Simulation summary

| crystal | symmetry | system | method | remark | result |
|---|---|---|---|---|---|
| gaseous InCl2(NMe2) | - | name: dichloro(dimethylamido)indium | ωB97M-V without VV10//ωB97X-D3(BJ) | - | net dipole moment 2.77 D |
| beta-ZrF$_{4}$ ($\bar{1}$11) | - | reaction Zr* + F* + HNMe2(g) → Zr(NMe2)* + HF(g) at a top Zr atom (originally bonded to 6 F), 1.80 nm² cell | ωB97M-V//r²SCAN+rVV10 | not checked against measurements | ΔE of ligand uptake 0.81 eV |
| the reaction SiH2Cl* → SiHCl* + H* on Si-terminated tetragonal WSi2(112) | - | - | harmonic transition-state theory on rev-vdW-DF2 | this method missed its lab check on barriers | log10(k$_{f}$/s⁻¹) at 200 °C 7.1; log10(k$_{f}$/s⁻¹) at 300 °C 7.9; log10(k$_{f}$/s⁻¹) at 400 °C 8.5; common logarithm of the rate constant of the back reaction in s⁻¹ per site, at 300 °C and unit coverages 4.9 |
| gas-phase dissociation Ga(allyl)3⁻ → Ga(allyl)2 + allyl⁻ | - | - | ωB97M-V//ωB97X-D3(BJ) | not checked against measurements | fragmentation energy at 0 K 2.45 eV |
| monoclinic HfO$_{2}$ | - | $\mathrm{Co_{Hf}}$ defect, net spin 4 μB at charge +1 and 5 μB at charge 0, in a metastable form at charge +1 | DD-r²SCAN | the same atoms are lower as another defect; may be a broken-symmetry spin state | ΔQ (+1/0) 3.42 amu^½ Å; maximum atomic displacement between charge states +1 and 0 0.16 Å |
| a-SiO$_{2}$ after densification | - | one CO2 molecule, at one cell's bottleneck, in a ring of 8 Si and 8 O atoms, centred 1.85 Å from the nearest atom of the undisturbed glass, closest contact C to O 2.39 Å, at the transition state | r²SCAN+rVV10 | the glass is a bond-switching model | highest harmonic vibrational wavenumber of the guest in the rigid glass 2440 cm⁻¹; 2nd highest harmonic frequency of the guest (host atoms fixed) 1370 cm⁻¹; 3rd highest harmonic normal-mode frequency of the gas species with the glass network fixed 620 cm⁻¹; 4th highest harmonic vibrational wavenumber of the guest in the rigid glass 590 cm⁻¹; 5th highest harmonic vibrational wavenumber of the guest in the rigid glass 360 cm⁻¹; 6th highest harmonic vibrational wavenumber of the guest in the rigid glass 230 cm⁻¹ |
| product complex of the gas-phase protolysis Ni(CH2CHCH2)Cp + CH3OH → Ni(CH2CHCH2)(CH3O) + CpH | - | singlet | ωB97M-V//ωB97X-D3(BJ) | not checked against measurements | H(298 K) − ΣH(free reactants, 298 K) 59.3 kJ mol⁻¹ |
| Ru | P63/mmc | jump of one solute Cr atom into a neighboring Ru vacancy, 2.7 Å jump with fractional vector 1, 1, 0 | r²SCAN + a wind-force scattering model | this method missed its lab check; the functionals differ widely; its sign is often wrong in transition metals | K (= Z*$_{w}$·ρ, j ∥ jump direction, negative along the electron flow) 36 μΩ·cm |
| amorphous InGaZnO_x (In/Ga/Zn molar ratio 2/2/1) | - | Zn atom (bonded to 4 O; 2.49 Å from the defect) at interstitial H (charge -1; as H on metal; nearest metals In at 1.9 Å, In at 2.0 Å, Zn at 2.5 Å, Ga at 2.7 Å and Zn at 3.1 Å) | LAK on r²SCAN geometries | such values missed their lab check; a learned potential made the glass; usually not the lowest form at this charge; includes a lasting rearrangement of the glass | electric quadrupole interaction constant C_Q(⁶⁷Zn) -25.3 MHz |
| amorphous In-Zn-O with In:Zn = 1:3 | - | Zn atom (bonded to 4 O; 3.82 Å from the defect) at interstitial H (charge +1; as a hydroxyl; nearest metals Zn at 2.3 Å, Zn at 2.4 Å, Zn at 2.4 Å, Zn at 2.6 Å and Zn at 2.6 Å) | LAK on r²SCAN geometries | such values missed their lab check; a learned potential made the glass; the sign means little, as η is near 1 | electric quadrupole interaction constant C_Q(⁶⁷Zn) 18.0 MHz |
| AlFI$_{2}$* → AlFI* + I* on Al/Ir-terminated IrAl(110) | - | - | RPBE//rev-vdW-DF2 | - | activation energy (E$_{a}$) relative to the adsorbed reactant state 0.06 eV; energy of the activated complex relative to the reactant in the gas phase -1.95 eV |
| Co(CO)$_{3}$(NO) adsorbed on the Si-terminated (111) face of CoSi$_{2}$ after preadsorption of 3.6 CO species per nm² | - | 1.12 nm² cell | optB88-vdW//rev-vdW-DF2 | the same calculation in rev-vdW-DF2 missed its lab check on clean surfaces | adsorption energy ΔE$_{ads}$ (exothermic negative) -0.62 eV; E$_{ads}$ − E$_{ads}$(clean surface), positive if weaker -0.10 eV |
| Cu-doped W(110) (one substitutional Cu in the topmost layer) | - | - | BEEF-vdW on rescaled rev-vdW-DF2 geometries | the same calculation in rev-vdW-DF2 missed its lab check on pure metals | formation energy of substitutional Cu on the W site (referenced to the elemental solids) 0.34 eV; seg. energy (ref. like site at depth 4.4 Å, negative favors this site) -1.17 eV |
| clean Cu$_{2}$O(111) | - | ordered monolayer of the phosphonic acid C11H25O4P (R-PO(OH)2 → RPO3H* + H*, R = 11-hydroxyundecyl, H* on a surface anion), 4.84 molecules per nm², 3 per cell | r²SCAN+rVV10 on rev-vdW-DF2 geometries | this kind of calculation missed its lab check; such changes were mostly too negative; a non-stoichiometric surface may be more stable; not every molecule is bonded to the surface; protons moved, so the layer isn't quite the equation's product; includes a rearrangement of the surface | change in work function after coating, taken as the vacuum-level step with band bending neglected -0.13 eV |
| gas-phase reaction Ru(C2H5)Cp(CO)2 + Si(NH2)4 → Ru(NHSi(NH2)3)(C2H5)(CO)2 + CpH | - | second reactant: a molecular model of an amino group; surface modeled: silicon nitride | r²SCAN-D4//ωB97X-D3(BJ) | not checked against measurements; the saddle lies below the separated products; another of the model's groups binds in the highest saddle, which may lie too low | enthalpy of activation at 298 K (singlet pathway, from separated reactants) 67.0 kJ mol⁻¹ |
| bare TiN(100) | - | ordered monolayer of the carboxylic acid C7H6O2 (R-COOH → RCOO* + ½ H2, R = phenyl), 3.74 molecules per nm², 1 per cell | r²SCAN+rVV10 on rev-vdW-DF2 geometries | not checked against measurements | per-molecule reaction energy ΔE$_{r}$ (from the uncoated surface and gaseous reactant, ΔE$_{r}$ < 0 favorable) -2.84 eV; WF of the uncoated surface 2.80 eV |
| gas-phase dissociative electron attachment e⁻ + SnCl4(PMe3) → SnCl3(PMe3) + Cl⁻ | - | - | B2GP-PLYP-D3(BJ)//ωB97X-D3(BJ) | not checked against measurements | thermochemical threshold at 0 K -0.19 eV |
| ZnO | - | $\mathrm{Sb_{Zn}}$ defect, charge +2, spin 1/2, about C3v symmetry, nucleus: O with 1 Sb at 1.99 Å and 3 Zn at 2.09 Å, 1.99 Å from the atom with the most spin | HSE06 | this charge is never the stable one | isotropic ¹⁷O hyperfine constant A$_{iso}$ -115 MHz; oxygen-17 anisotropic hyperfine constant b, defined by A∥ = a + 2b -20.6 MHz; oxygen-17 quadrupole coupling constant (QCC) -3.93 MHz; asymmetry parameter η 0.00; N↑ − N↓ in the atom's Voronoi cell 0.123 electrons; s-orbital spin population in the atom's PAW sphere 0.013 electrons |
| ionizing electron–CuCl(CO) collision producing CuCl + CO⁺ + 2e in the gas phase | - | - | ωB97M-V//ωB97X-D3(BJ) | not checked against measurements | thermochemical threshold at 0 K 15.81 eV |
| amorphous InGaZnO_x (In/Ga/Zn molar ratio 1/1/2) | - | In atom (bonded to 5 O; 2.72 Å from the defect) at interstitial H (charge +1; as a hydroxyl; nearest metals Zn at 2.3 Å, In at 2.5 Å, Zn at 2.6 Å, In at 2.7 Å and Zn at 3.2 Å) | r2SCAN | not checked against measurements; a learned potential made the glass; without the cell's charged background, about 0.2 eV higher per unit of positive charge; with the core hole its sign may differ | initial-state In 1s core-level binding energy shift relative to the In average in the defect-free film -0.32 eV; initial-state contribution to the In 1s binding energy shift, referenced to the same atom with no defect present 0.18 eV |
| surface obtained from bare a-Al$_{2}$O$_{3}$ by exchanging 7.2 O per nm² for 2 Cl apiece | - | reaction O(surface) + 2 HCl(g) → 2 Cl(surface) + H2O(g), 1.11 nm² cell | (RPA+rSE)@PBEsol//r²SCAN+rVV10 | not checked against measurements; a rebuilt layer, which a real surface needn't reach; one patch of a glass that a learned potential made | cumulative average reaction energy up to this coverage, starting from zero -0.49 eV |
| rhombohedral Ni$_{4}$Ti$_{3}$ | R$\bar{3}$ | r2SCAN structure | r²SCAN + Boltzmann transport with a constant mean free path | not checked against measurements | three-axis-averaged transverse orbital Δρ/ρ(0) at Bℓ = 100 T nm (ℓ the mean free path) 2.9 %; three-axis-averaged transverse orbital Δρ/ρ(0) at Bℓ = 1000 T nm (ℓ the mean free path) 62 %; relative resistivity change from orbital motion in a longitudinal magnetic field, averaged over three axes at Bℓ = 100 T nm 1.7 %; relative resistivity change from orbital motion in a longitudinal magnetic field, averaged over three axes at Bℓ = 1000 T nm 31 % |
| amorphous InGaZnO_x (In/Ga/Zn molar ratio 2/1/1) | - | In atom (bonded to 7 O; to 6 O without the defect; 3.56 Å from the defect) at an O vacancy holding one H (charge -1; as H on metal; the missing O was bonded to 3 In and 1 Ga; nearest metals In at 1.8 Å, In at 2.4 Å, Ga at 2.6 Å, In at 3.5 Å and In at 3.6 Å) | r2SCAN | such values missed their lab check, which had only other elements; a learned potential made the glass; it may ionize in a larger cell; metals trap two of the electrons, and in HSE06 such forms are almost never as stable as charge +1; includes a lasting rearrangement of the glass | ¹¹⁵In quadrupolar coupling constant C_Q 101 MHz; electric field gradient asymmetry parameter 0.62 |
| gaseous Hf(OH) | - | name: hydroxohafnium | ωB97M-V//ωB97X-D3(BJ) | an electronic state is unsure; more diffuse functions might bind the anion more; the ion is at best metastable | Hf 5d contribution to the orbital occupied by the extra electron at the optimized anion geometry 87 %; added-electron orbital character not attributable to occupied free-atom shells (geometry-optimized anion) 13 %; r$_{rms}$ of the extra electron's orbital in the relaxed anion 1.8 Å |